Within r2SCAN+rVV10 shifted to the HSE06 gap, triclinic C$_{30}$H$_{26}$F$_{8}$N$_{4}$O$_{2}$ (space group P$\bar{1}$, #2) is found to have an energy at which direct absorption first reaches 1 per micrometre of 4.19 eV, a calculated absorption onset energy minus bandgap of 0.02 eV, an energy at which direct absorption first reaches 10 per micrometre of 4.19 eV, a direct optical absorption coefficient α at λ = 589 nm of 0.00 per μm and a theoretical maximum power conversion efficiency of a 0.5 μm thick solar cell from direct absorption of 0.0 %. tetragonal Al$_{2}$NbTa (space group P4/mmm, #123) was studied in r²SCAN, where its ħω_p (intraband, unscreened) equals 5.57 eV, its minimum unscreened plasma energy over polarizations equals 4.84 eV, its lowest plasmon energy equals 16.94 eV, its plasmonic FOM (−Re ε/Im ε) at 633 nm equals 0.36, its percentage of solar radiation absorbed by an opaque slab equals 35 % and its T$_{lum}$ (film thickness 10 nm) equals 26 %. triclinic C$_{16}$H$_{15}$Br$_{3}$S$_{2}$ (space group P$\bar{1}$, #2) was studied in r2SCAN+rVV10, where its enthalpy of formation equals -0.02 eV/atom. Within r2SCAN+U, Np(PO4)F (space group Pnma) is found to have a P–O nearest-neighbor distance of 1.51 Å, a Np–O nearest-neighbor distance of 2.21 Å and a Np–F nearest-neighbor distance of 2.24 Å. Within HSE06, Cs2La4Cu4S9 (space group C2/m) is found to have a calculated band gap of 1.37 eV. tetragonal VTaCu$_{6}$S$_{8}$ (space group P$\bar{4}$m2, #115) was studied in r²SCAN, where its V$_{zz}$ at the Ta nucleus equals -1.50 ×10²¹ V/m², its asymmetry parameter η of the Ta EFG tensor equals 0.00, its magnitude of C$_{Q}$(Ta) equals 115 MHz, its max. NQR freq. (Ta) equals 24.7 MHz, its V$_{zz}$ at the V nucleus equals 0.37 ×10²¹ V/m² and its asymmetry parameter η of the V EFG tensor equals 0.00. trigonal AlRh$_{3}$Hf$_{2}$ (space group P$\bar{3}$m1, #164) was studied in r²SCAN, where its average Bader charge of Hf equals 1.67 e, its average Bader charge of Rh equals -1.66 e and its average Bader charge of Al equals 1.63 e. tetragonal Co$_{5}$Mn (space group P4/mmm, #123) was studied in r²SCAN, where its DOS at E$_{F}$ equals 0.93 per eV per atom. rhombohedral AuNbTaC (space group R3m, #160) was studied in r²SCAN, where its per-atom electron population of the occupied C(2p) states equals 3.2 and its E$_{F}$-referenced center of mass of the occupied C 2p partial DOS equals -4.95 eV. monoclinic Au$_{3}$GeSb (space group C2/m, #12) was studied in r²SCAN, where its average Bader volume of Au equals 22.5 Å3, its average Bader volume of Ge equals 17.1 Å3 and its average Bader volume of Sb equals 23.6 Å3. RbNa4Br5 (space group C2/m) was studied in r2SCAN+rVV10, where its hole effective mass along [010] equals 2.7 m₀, its hole effective mass at 9° from [101] equals 3.3 m₀ and its hole effective mass at 9° from [10$\bar{1}$] equals 3.9 m₀. triclinic (VO)$_{3}$(AsO$_{4}$)$_{2}$·2H$_{2}$O (space group P$\bar{1}$, #2) was studied in r2SCAN+U shifted to the HSE06 gap, where its energy at which direct absorption first reaches 1 per micrometre equals 3.11 eV, its calculated absorption onset energy minus bandgap equals 0.31 eV, its energy at which direct absorption first reaches 10 per micrometre equals 3.30 eV, its direct optical absorption coefficient α at λ = 589 nm equals 0.00 per μm and its theoretical maximum power conversion efficiency of a 0.5 μm thick solar cell from direct absorption equals 4.2 %.